An F atom (bonded to Si; F-Si 1.66 Å) of intact adsorbed SiF4 on a-InGaZnO₄ (6.9 OH/nm²) (coverage 0.86 per nm²) was studied in r2SCAN+rVV10 (remark: one small patch, and a learned potential made the glass; the surface is metastable, as it has a lower form; a bond of the surface opens), where its height along the surface normal, measured from the adsorbate-free slab's topmost heavy atom equals 0.0 Å.

A Cl atom (bonded to Sn; Cl-Sn 2.34 Å; one of 2 alike) of intact adsorbed SnCl4 on amorphous Al2O3 with 7.2 OH per nm² (coverage 0.90 per nm²) was studied in r2SCAN+rVV10 (remark: one small patch, and a learned potential made the glass; the surface is metastable, as it has a lower form), where its height along the surface normal, measured from the adsorbate-free slab's topmost heavy atom equals 2.3 Å.

Within r2SCAN+rVV10, an F atom (bonded to Si of the surface; F-surface Si 1.61 Å) of reacted XeF2 (split into Xe (with no bond to the surface) and 2 × F (on Si)) on amorphous Si₃N₄ surface with 4.3 NH₂ and 4.3 NH groups per nm² (coverage 0.86 per nm²) (remark: one small patch, and a learned potential made the glass; the surface is metastable, as it has a lower form; other products may be lower) is found to have a height along the surface normal, measured from the adsorbate-free slab's topmost heavy atom of -0.4 Å.

An O atom (bonded to C; O-C 1.13 Å) of intact adsorbed Mo(CO)6 on p(2×1)-O/Mo(110) (0.5 ML, threefold hollow) (coverage 0.89 per nm²) was studied in r2SCAN+rVV10 (remark: at best metastable, as a reacted form is lower), where its height along the surface normal, measured from the adsorbate-free slab's topmost heavy atom equals 3.7 Å.

An Al atom (bonded to O and 2 C, and to Si and 2 Ti of the surface) of intact adsorbed AlMe2(OiPr) on pristine C54 TiSi₂(001) (coverage 0.64 per nm²) was studied in r2SCAN+rVV10 (remark: the thin slab distorts; the surface is metastable, as it has a lower form; a bond of the surface opens), where its height along the surface normal, measured from the adsorbate-free slab's topmost heavy atom equals 1.4 Å.

An F atom (bonded to W; F-W 1.86 Å) of intact adsorbed WF6 on clean (0001) surface of ruthenium (coverage 0.99 per nm²) was studied in r2SCAN+rVV10, where its height along the surface normal, measured from the adsorbate-free slab's topmost heavy atom equals 2.9 Å.

An F atom (in C4F6; bonded to C; F-C 1.36 Å; one of 4 alike) of reacted hexafluorobutadiene (inserted into a surface Si-O bond) on dried amorphous SiO2, with strained, exposed Si and 1.4 free OH per nm² (coverage 0.69 per nm²) was studied in r2SCAN+rVV10 (remark: one small patch, and a learned potential made the glass; the surface is metastable, as it has a lower form; other products may be lower), where its height along the surface normal, measured from the adsorbate-free slab's topmost heavy atom equals 0.0 Å.

An O atom (bonded to C; O-C 1.14 Å; one of 2 alike) of intact adsorbed dicobalt hexacarbonyl tert-butylacetylene on bare Rh(111) (coverage 1.01 per nm²) was studied in r2SCAN+rVV10 (remark: at best metastable, as a reacted form is lower), where its height along the surface normal, measured from the adsorbate-free slab's topmost heavy atom equals 3.9 Å.